r2SCAN+rVV10 run on Ca/Ge co-doped zinc-blende AlN (4.17% Ca and 4.17% Ge, as fractions of cation sites), fully relaxed, single Al44Ca2Ge2N48 SQS finished: effective number of nearest neighbors of N = 3.9, mean N bond length = 1.896 Å